Simulation summary

Compound & Case & Method & Result \\
\hline
α-cristobalite SiO₂(101) at a hydroxyl coverage of 4.9 nm⁻² (one OH per silanol Si) & reaction O-SiHCl2* + H → O-SiHCl* + HCl (ligand's removal by a hydrogen atom; following O-H* + SiHCl3 → O-SiHCl2* + HCl; the grafted Si is bonded to one O of the surface), periodic cell with a 1.63 nm² cross section & r2SCAN+rVV10 & saddle-point distance R(H···Cl) of the bond formed in the reaction 1.49 Å; TS bond length of the scissile Si-Cl bond 2.37 Å; TS imaginary frequency (lower bound) 344 cm-1 \\
Si(100)-(2×1):H, one H per surface dimer atom & reaction Si-H* + MoOCl4 → Si-MoOCl3* + HCl (ligand exchange on a hydrogen-ended surface), 1.18 nm² slab cell & r2SCAN+rVV10 & R(H-Cl) in the transition-state geometry, new bond 1.52 Å; R(Mo-Si) in the transition-state geometry, new bond 2.79 Å; d(Si–H) at the TS (bond cleaved) 1.84 Å; d(Mo–Cl) at the TS (bond cleaved) 2.65 Å; lower bound on the TS imaginary frequency 281 cm-1 \\